DFT results

(012) RbCuTe2 surface (P2_1/c, No. 14)
functional: r2SCAN+rVV10
E_surf: 0.3 J/m^2

(100) Sm2CoGa8 surface (P4/mmm, No. 123), NSP calculation
functional: DFT-r2SCAN
E_surf: 1.0 J/m^2